Formula, Space group, System, Theory, Remark, Surface energy [J/m2]
Cd4ZnSe5, R3m, "(11-20) surface, 4.2 Å film", LDA, doubtful: it includes the strain energy of another functional's geometry, 0.36
TaAu(110) surface, No. 123, 12.2 Å thick layer, HSE12s, doubtful: it includes the strain energy of another functional's geometry, 2.13
MgMo4Ir5(101) surface, No. 123, 11.0 Å thick layer, r2SCAN, -, 2.99
ScGe2(100) surface, No. 63, 5.8 Å thick layer, HSE06, doubtful: it includes the strain energy of another functional's geometry, 1.57